- cubic ruthenium silicide RuSi (Pm-3m), Pt diffusing by the vacancy mechanism, on the Si sublattice, in a pair with one Si vacancy: PBEsol on r2SCAN geometries (remark: not checked against measurements; an upper bound; activation energies built on it missed their lab check) migration energy for three-dimensional diffusion 2.65 eV, highest saddle-point energy for solute jumps, relative to the most stable solute–vacancy pair 1.56 eV
- cubic tungsten nitride WN (Pm-3m), Bi interstitial migration: PBEsol on r2SCAN geometries (remark: not checked against measurements; a lower path may be missing) migration energy for three-dimensional diffusion 4.33 eV, solution energy at the highest saddle point, relative to bulk Bi 10.92 eV, migration barrier for purely interstitial diffusion, without occupying a host lattice site 4.49 eV